According to HSE06 hybrid DFT, BaLa2Si2O8 (C2/c) has a calculated smallest valence-to-conduction band separation at the same k-point of 5.34 eV and a calculated band gap including spin-orbit coupling of 5.33 eV. At the HSE06 hybrid DFT level, LaGaTeO6 (P312) shows a calculated smallest valence-to-conduction band separation at the same k-point of 5.29 eV and a calculated band gap including spin-orbit coupling of 5.15 eV. At the r2SCAN+U level, Na4Li2Fe3(PO4)4 (P-1) shows a calculated smallest valence-to-conduction band separation at the same k-point of 3.44 eV. At the HSE06 hybrid DFT level, Sr9Y2O12 (Cmmm) shows a calculated smallest valence-to-conduction band separation at the same k-point of 4.63 eV.